Computed values

Within HSE06 on r²SCAN geometries, an In atom (bonded to 5 O; 3.95 Å from the defect) at interstitial H (charge +1; as a hydroxyl; nearest metals In at 2.4 Å, In at 2.6 Å, Ga at 2.9 Å, In at 3.0 Å and Ga at 3.1 Å) in amorphous form of InGaZnO4 (remark: such values missed their lab check, which had only other elements; a learned potential made the glass) is found to have a quadrupole coupling constant C_Q of ¹¹⁵In of -182 MHz.